DFT results

PBEsol on HSE06 geometries predicts that a vacancy of Al in theta-Al2O3 (C2/m) (charge +2, spin 3/2, on the Al site with 4 O at a mean 1.77 Å, about C1 symmetry, nucleus: O with 1 O at 1.32 Å and 1 Al at 2.16 Å, 6.36 Å from the atom with the most spin) (remark: a lower, rearranged state exists; the state is in doubt; the ground state is unsure) has a ¹⁷O A$_{iso}$ of -8.69 MHz, an A$_{dip}$(¹⁷O) (A∥ = A$_{iso}$ + 2A_dip) of -28.9 MHz, a ¹⁷O quadrupole coupling constant of 14.9 MHz and an integrated spin magnetization in the atom's Voronoi volume of 0.539 electrons.
r²SCAN on HSE06 geometries predicts that a P atom occupying an O lattice site in α-quartz silicon(IV) oxide (P3$_{2}$21) (charge 0, spin 1/2, about C1 symmetry, nucleus: O with 2 Si at 1.61 Å, 3.08 Å from the atom with the most spin) (remark: in a test radical the isotropic part was over 25% off the all-electron value) has a ¹⁷O A$_{iso}$ of -15.2 MHz and an A$_{dip}$(¹⁷O) (A∥ = A$_{iso}$ + 2A_dip) of -3.05 MHz.
r²SCAN on HSE06 geometries gives an As atom occupying a Hf lattice site in monoclinic hafnium(IV) oxide (P2$_{1}$/c) (charge 0, spin 1/2, about C1 symmetry, nucleus: O with 3 Hf at 2.12 to 2.19 Å, 2.46 Å from the atom with the most spin) (remark: this charge is never the stable one; in a test radical the isotropic part was over 25% off the all-electron value) a ¹⁷O A$_{iso}$ of -65.1 MHz and an A$_{dip}$(¹⁷O) (A∥ = A$_{iso}$ + 2A_dip) of -21.3 MHz.